Calculations on the Cs$_2$Sn$_2$S$_3$(301) surface (I2$_1$3) with DFT (r2SCAN) yield a specific surface energy of 0.16 J/m^2.
With DFT (r2SCAN), we obtain for the Tl$_2$CuAuGe$_2$Te$_6$(110) surface (C2/c) a specific surface energy of 0.15 J/m^2.
Calculations on the (001) surface of MgCdSb2 (P212121) with DFT (r2SCAN) yield a specific surface energy of 0.40 J/m^2.
Calculations on the HgIn$_2$Se$_4$(310) surface (Fd$\bar{3}$m) with r2SCAN+rVV10 yield a specific surface energy of 0.51 J/m^2.
With DFT (r2SCAN), we obtain for the Sc$_2$B$_2$C(01$\bar{1}$5) surface (R$\bar{3}$m) a specific surface energy of 1.70 J/m^2.
With DFT (r2SCAN), we obtain for the (110) surface of Pb4Zr3TiO12 (P21) a specific surface energy of 1.06 J/m^2.
Calculations on the CuHgZnAlS$_4$(123) surface (I$\bar{4}$) with r2SCAN+rVV10 (remark: may be polar) yield a specific surface energy of 0.76 J/m^2.
Calculations on the orthorhombic WP(210) surface with DFT (r2SCAN) yield a specific surface energy of 1.77 J/m^2.
Calculations on the (10-11) surface of Co4Sn3Sb6S3 (R-3) (no spin) with DFT (r2SCAN) yield a specific surface energy of 0.79 J/m^2.
With DFT (r2SCAN), we obtain for the SrIr$_2$Sb$_2$(101) surface (P4/nmm) a specific surface energy of 0.79 J/m^2.
With DFT (r2SCAN), we obtain for the PbGa$_4$S$_4$(100) surface (Pa$\bar{3}$) a specific surface energy of 0.56 J/m^2.
Calculations on the CdZnAl$_4$O$_8$(100) surface (F$\bar{4}$3m) with DFT (r2SCAN) (remark: may be polar) yield a specific surface energy of 1.95 J/m^2.